formula; symmetry; functional; result
tetragonal SrAg₅In; #119; r2SCAN; "quadrupole coupling size (In) 43.8 MHz; highest NQR line (In) 7.31 MHz"
monoclinic Ba₂O(OH)₂; #12; r2SCAN; "quadrupole coupling size (H) 0.200 MHz; highest NQR line (H) 0.151 MHz"
LaPd2Au3; P6/mmm; r2SCAN; "quadrupole coupling size (Pd) 132 MHz; highest NQR line (Pd) 39.6 MHz"
monoclinic Cs₂GeOS₂; #12; r²SCAN+rVV10; "quadrupole coupling size (O) 5.80 MHz; highest NQR line (O) 1.57 MHz"
hexagonal Th₂CuSi₃; #187; r2SCAN; "quadrupole coupling size (Cu) 23.1 MHz; highest NQR line (Cu) 11.6 MHz"
Ca2PdGe; P21/m; r2SCAN; "quadrupole coupling size (Ge) 17.4 MHz; highest NQR line (Ge) 2.87 MHz"
orthorhombic KCaCuF₆; #74; r2SCAN; "quadrupole coupling size (Ca) 4.34 MHz; highest NQR line (Ca) 0.836 MHz; field gradient Vzz (Cu) 8.06 ×10²¹ V/m²; field gradient's asymmetry (Cu) 0.04; quadrupole coupling size (Cu) 42.9 MHz; highest NQR line (Cu) 21.4 MHz"
tetragonal LaCu₂Ge₂; #139; r2SCAN; "quadrupole coupling size (Cu) 6.03 MHz; highest NQR line (Cu) 3.02 MHz; field gradient Vzz (Ge) 7.95 ×10²¹ V/m²; field gradient's asymmetry (Ge) 0.00; quadrupole coupling size (Ge) 37.7 MHz; highest NQR line (Ge) 6.28 MHz"
rhombohedral Hf₂CrCo₃; #166; r2SCAN; "quadrupole coupling size (Cr) 9.88 MHz; highest NQR line (Cr) 4.94 MHz; field gradient Vzz (Co) -5.97 ×10²¹ V/m²; field gradient's asymmetry (Co) 0.07; quadrupole coupling size (Co) 60.6 MHz; highest NQR line (Co) 13.0 MHz"
tetragonal MnNi₇As₂Te₂; #139; r2SCAN; "quadrupole coupling size (As) 43.1 MHz; highest NQR line (As) 21.5 MHz; field gradient Vzz (Te) -1.83 ×10²¹ V/m²; field gradient's asymmetry (Te) 0.00"
monoclinic MgGa₂F₆; #15; r2SCAN; "quadrupole coupling size (Ga) 42.4 MHz; highest NQR line (Ga) 22.2 MHz"
BaInBi; Pnma; r²SCAN+rVV10; "quadrupole coupling size (In) 116 MHz; highest NQR line (In) 19.3 MHz; field gradient Vzz (Bi) -30.6 ×10²¹ V/m²; field gradient's asymmetry (Bi) 0.81; quadrupole coupling size (Bi) 312 MHz; highest NQR line (Bi) 49.1 MHz"